monoclinic ZrO2 (space group P21/c), Nb on Zr's site next to interstitial O, charge -2, spin 1/2, about C1 symmetry, nucleus: Zr with 8 O at 2.08 to 2.52 Å, 3.39 Å from the atom with the most spin / r2SCAN on HSE06 geometries (remark: hardly checked against measurements for such a metal; the isotropic part is numerically unsure by about 3 MHz; the isotropic part lacks core polarization; in a test radical the isotropic part was over 25% off the all-electron value) / a_iso(⁹¹Zr): -11.3 MHz